Simulation summary

formula  symmetry  theory  result  lab value
MnYSi  P4/nmm, tetragonal  DFT-PBEsol  density 5.37 g/cm³; energy above competing phases 40 meV/atom; states at Fermi level 0.84 per eV per atom  -
BiGa2S4  P4/nnc  DFT-r2SCAN  density 4.53 g/cm³; energy above competing phases -34 meV/atom; cohesive energy 3.54 eV/atom  -
AgTi₄C₃  P6₃/mmc, hexagonal  DFT-r2SCAN  density 5.71 g/cm³; energy above competing phases 47 meV/atom; cohesive energy 6.34 eV/atom; states at Fermi level 0.44 per eV per atom  -
BiYTe₃  R3m, rhombohedral  r2SCAN+rVV10  density 6.55 g/cm³; energy above competing phases 26 meV/atom; cohesive energy 3.83 eV/atom  BiYTe3 (Bi2Te2S type, R-3m): density 6.7 g/cm³ (X-ray density)
Cu₅Ca  P6/mmm, hexagonal  DFT-r2SCAN  density 6.72 g/cm³; energy above competing phases -30 meV/atom; cohesive energy 3.71 eV/atom; states at Fermi level 0.38 per eV per atom  -
SrMg4Ag2  I4/mmm  DFT-r2SCAN  density 4.18 g/cm³; energy above competing phases 143 meV/atom; cohesive energy 2.11 eV/atom; states at Fermi level 0.42 per eV per atom  -
In₂ZnGeN₄  I4̄2m, tetragonal  r2SCAN+rVV10  density 6.62 g/cm³; energy above competing phases 45 meV/atom; cohesive energy 4.01 eV/atom  -
T′-phase lanthanum cuprate  -  DFT-r2SCAN  density 6.64 g/cm³; energy above competing phases -6 meV/atom; states at Fermi level 0.11 per eV per atom  La2CuO4 (Cmce): density 7.03 g/cm³ (single crystal, annealed in N2)
In₂Cd₂Se₅  R3m, rhombohedral  r2SCAN+rVV10  density 5.66 g/cm³; energy above competing phases 79 meV/atom; cohesive energy 3.02 eV/atom; states at Fermi level 0.03 per eV per atom  -
GdNaO₂  R3̄m, rhombohedral  DFT-r2SCAN  density 6.15 g/cm³; energy above competing phases 21 meV/atom; cohesive energy 5.63 eV/atom  -
Al₂ErSi₂  P3̄m1, trigonal  DFT-r2SCAN  density 4.71 g/cm³; energy above competing phases 3 meV/atom; states at Fermi level 0.29 per eV per atom  -
CeAsS  Pnma  r2SCAN+rVV10  density 6.05 g/cm³; energy above competing phases -111 meV/atom; cohesive energy 5.33 eV/atom; states at Fermi level 0.40 per eV per atom  -
half-Heusler SnPtMn  F4̄3m, cubic  DFT-r2SCAN  density 10.23 g/cm³; energy above competing phases -18 meV/atom; cohesive energy 4.59 eV/atom; states at Fermi level 0.56 per eV per atom  -
2H-AlAuO₂  -  DFT-r2SCAN  density 9.55 g/cm³; energy above competing phases 15 meV/atom; cohesive energy 5.26 eV/atom  -
NaCrW2O8  P2/c  r2SCAN+U  density 6.81 g/cm³; energy above competing phases -8 meV/atom  -
Au₃Ag₂Ba  Cmcm, orthorhombic  DFT-r2SCAN  density 11.01 g/cm³; energy above competing phases 39 meV/atom; cohesive energy 3.41 eV/atom; states at Fermi level 0.34 per eV per atom  -